| crystal | symmetry | system | method | remark | formation energy [eV] |
|---|---|---|---|---|---|
| zinc indium telluride ZnIn5Te8 | #5 | neutral indium monovacancy (V_In) (site 2 of 4), 28-atom cell, chemical potentials of the pure elements | r2SCAN meta-GGA | - | 0.55 |
| SrAg2BiF8 | P-1 | neutral Ag interstitial, 36-atom cell, from the pure elements | r2SCAN meta-GGA | - | 0.21 |
| Pd5AgZn4 intermetallic | #123 | neutral zinc-on-palladium antisite defect (Zn_Pd) (13-fold site), 40-atom cell, chemical potentials of the pure elements | vdW-DF2 | doubtful: it includes the strain energy of another functional's geometry | 0.52 |
| MnFeBr4 | R-3m | neutral H interstitial, 24-atom cell, from the pure elements | PET-OMat-S (machine-learned potential) | doubtful: it includes the strain energy of another functional's geometry | 0.94 |
| ferroelectric LiNbO3 | R3c | neutral F interstitial, 40-atom cell, from the pure elements | SevenNet-0 (machine-learned potential) | - | 0.35 |
| KTlCl2 | P4/mmm | neutral Cl vacancy, 32-atom cell, from the pure elements | HSE06 hybrid DFT | doubtful: it includes the strain energy of another functional's geometry | 3.80 |
| Zr6SiSb2 | #157 | neutral silicon-on-antimony antisite defect (Si_Sb), 27-atom cell, chemical potentials of the pure elements | DFT (PBEsol) | - | 0.03 |
| Ti4CuBi2 intermetallic | #15 | neutral titanium-on-bismuth antisite defect (Ti_Bi), 28-atom cell, chemical potentials of the pure elements | SOGGA | doubtful: it includes the strain energy of another functional's geometry | 1.87 |
| GaB4P4Sb | #82 | neutral phosphorus monovacancy (V_P), 30-atom cell, chemical potentials of the pure elements | HSE06 hybrid DFT | doubtful: it includes the strain energy of another functional's geometry | 4.92 |
| Ta3Sn intermetallic | #123 | neutral tantalum monovacancy (V_Ta) (site 1 of 2), 32-site supercell, μ_Sn at the Sn-rich limit | r2SCAN meta-GGA | - | 2.38 |
| La2NiAg intermetallic | #11 | neutral silver monovacancy (V_Ag), 32-atom cell, chemical potentials of the pure elements | r2SCAN+SOC | doubtful: it includes the strain energy of another functional's geometry | 0.79 |
| potassium copper telluride KCuTe | #187 | neutral potassium self-interstitial (K_i), 24-atom cell, chemical potentials of the pure elements | DFT (PBEsol) | - | 1.59 |